Computed values

Re at an interstitial site (Re_i) in diamond cubic silicon (charge 0, spin 1/2, about D2 symmetry, nucleus: Si with 4 Si at 2.35 to 2.39 Å and 1 Re at 2.72 Å, 2.72 Å from the atom with the most spin, mean of 2 alike, the lower in isotropic coupling's size of 2 such) was studied in r2SCAN on HSE06 geometries (remark: sensitive to the k-mesh; rough, as it's sensitive to the k-mesh; the isotropic part lacks core polarization), where its ²⁹Si Fermi contact term equals 10.4 MHz and its A_dip(²⁹Si) (A∥ = A_iso + 2A_dip) equals -0.50 MHz.

The Si vacancy complexed with F at an interstitial site (V_Si–F_i) in 4H-silicon carbide (space group P63mc, #186) (4H polytype, charge -1, spin 1, on the hexagonal site of Si, about Cs symmetry, nucleus: Si with 4 C at 1.81 to 1.90 Å, 1.81 Å from the atom with the most spin, mean of 2 alike) was studied in r2SCAN on HSE06 geometries (remark: the isotropic part lacks core polarization), where its ²⁹Si Fermi contact term equals 12.8 MHz and its A_dip(²⁹Si) (A∥ = A_iso + 2A_dip) equals 0.22 MHz.

The N vacancy (V_N) in sinoite (disilicon dinitride oxide) (charge -2, spin 1/2, about C1 symmetry, nucleus: Si with 1 O at 1.64 Å and 3 N at 1.68 to 1.75 Å, 3.24 Å from the atom with the most spin) was studied in r2SCAN on HSE06 geometries (remark: the isotropic part lacks core polarization), where its ²⁹Si Fermi contact term equals -64.0 MHz and its A_dip(²⁹Si) (A∥ = A_iso + 2A_dip) equals -3.08 MHz.

Within r2SCAN on HSE06 geometries, Zn on Si's site in beta-Si3N4 (space group P63/m) (charge -1, spin 1/2, about Cs symmetry, nucleus: Si with 4 N at 1.72 to 1.74 Å, 1.74 Å from the atom with the most spin, mean of 2 alike) (remark: the isotropic part lacks core polarization) is found to have a ²⁹Si Fermi contact term of 27.8 MHz and an A_dip(²⁹Si) (A∥ = A_iso + 2A_dip) of 0.33 MHz.

A vacancy of Si in ZrSiO4 (space group I41/amd) (charge -1, spin 1/2, about C1 symmetry, nucleus: Si with 4 O at 1.62 to 1.63 Å, 2.94 Å from the atom with the most spin) was studied in PBEsol on HSE06 geometries (remark: the state is in doubt; the isotropic part lacks core polarization), where its ²⁹Si Fermi contact term equals -0.06 MHz and its A_dip(²⁹Si) (A∥ = A_iso + 2A_dip) equals -0.46 MHz.

An As-on-Si substitution complexed with an O self-interstitial (As_Si–O_i) in alpha-quartz silica (charge 0, spin 1/2, about C1 symmetry, nucleus: Si with 4 O at 1.61 Å, 3.25 Å from the atom with the most spin) was studied in DD-PBE0 on HSE06 geometries (remark: the isotropic part lacks core polarization), where its ²⁹Si Fermi contact term equals 0.16 MHz and its A_dip(²⁹Si) (A∥ = A_iso + 2A_dip) equals -0.42 MHz.

A Si self-interstitial (Si_i) in zinc-blende Si0.5Ge0.5 (an ordered alloy, charge +1, spin 1/2, about C1 symmetry, nucleus: Si with 4 Ge at 2.39 to 2.41 Å, 3.29 Å from the atom with the most spin) was studied in PBEsol on HSE06 geometries (remark: this charge is never the stable one; sensitive to the k-mesh; the isotropic part lacks core polarization), where its ²⁹Si Fermi contact term equals -12.3 MHz and its A_dip(²⁹Si) (A∥ = A_iso + 2A_dip) equals 0.38 MHz.